Compound & Space group & Case & Method & Result \\
\hline
Pt2PdSi & P2_1/m, No. 11 & - & DFT (PBE) & electronic density of states near the Fermi level (within about 0.2 eV) 0.439 states/eV per atom \\
fcc niobium & - & - & DFT (PBEsol) & electronic density of states near the Fermi level (within about 0.2 eV) 1.486 states/eV per atom; avg. Fermi velocity vF 5.170 10⁵ m/s \\
HfNbC2 & P4/mmm, No. 123 & with the lattice vectors of TaNbC2 & DFT (PBE) & electronic density of states near the Fermi level (within about 0.2 eV) 0.288 states/eV per atom; avg. Fermi velocity vF 7.159 10⁵ m/s; Voigt–Reuss–Hill shear modulus 231.9 GPa; Hill-averaged Young's modulus 567.1 GPa; elastic stiffness constant C11 631.2 GPa; elastic stiffness constant C12 255.9 GPa \\
WMoN2Cl2 & P-6m2, No. 187 & - & PBE+D3(BJ) & electronic density of states near the Fermi level (within about 0.2 eV) 0.712 states/eV per atom \\